Calculated properties

orthorhombic copper metagermanate
functional: DFT-r2SCAN
ρ_calc: 5.03 g/cc
energy above the lowest-energy combination of other phases: 31 meV per atom
cohesive energy: 4.62 eV atom⁻¹
experimental value: density = 5.11 g/cm³

orthorhombic Li5CuN2 (Immm)
functional: DFT-r2SCAN
ρ_calc: 2.45 g/cc
energy above the lowest-energy combination of other phases: -18 meV per atom
cohesive energy: 3.10 eV atom⁻¹

RbZnUTe3 (Cmcm)
functional: DFT-r2SCAN
ρ_calc: 5.81 g/cc
energy above the lowest-energy combination of other phases: 6 meV per atom
cohesive energy: 3.47 eV atom⁻¹

hexagonal SmLuS2F2 (P63mc)
functional: DFT-PBE
ρ_calc: 5.91 g/cc
energy above the lowest-energy combination of other phases: 20 meV per atom

O3-type sodium thiochromite
functional: DFT-PBE
ρ_calc: 3.21 g/cc
cohesive energy: 3.79 eV atom⁻¹
experimental value: density = 3.3 g/cm³ (caswellsilverite, calculated from cell, X-ray)

orthorhombic FeSBr (Pca21)
functional: r2SCAN+rVV10
ρ_calc: 3.68 g/cc
energy above the lowest-energy combination of other phases: 102 meV per atom
cohesive energy: 3.69 eV atom⁻¹

CoSiTe (P21/c)
functional: DFT-r2SCAN
ρ_calc: 6.98 g/cc
energy above the lowest-energy combination of other phases: 170 meV per atom
cohesive energy: 4.04 eV atom⁻¹

orthorhombic WFeP (Pnma)
functional: DFT-r2SCAN
ρ_calc: 12.61 g/cc
energy above the lowest-energy combination of other phases: 25 meV per atom
cohesive energy: 5.62 eV atom⁻¹
density of states at the Fermi energy: 0.59 per eV per atom

Sr3Ru2O7F2 (P2/c)
functional: DFT-r2SCAN
ρ_calc: 5.68 g/cc
energy above the lowest-energy combination of other phases: 25 meV per atom
cohesive energy: 5.26 eV atom⁻¹

KTlTe2 (I4/mcm)
functional: DFT-r2SCAN
ρ_calc: 5.79 g/cc
energy above the lowest-energy combination of other phases: 6 meV per atom
cohesive energy: 2.54 eV atom⁻¹

cubic NaAcTl2 (Fm-3m)
functional: r2SCAN+rVV10
ρ_calc: 8.95 g/cc
cohesive energy: 2.79 eV atom⁻¹
density of states at the Fermi energy: 0.306 per eV per atom

tetragonal Cs2SrBr2Cl2 (I4/mmm)
functional: DFT-r2SCAN
ρ_calc: 3.34 g/cc
energy above the lowest-energy combination of other phases: -3 meV per atom
cohesive energy: 3.59 eV atom⁻¹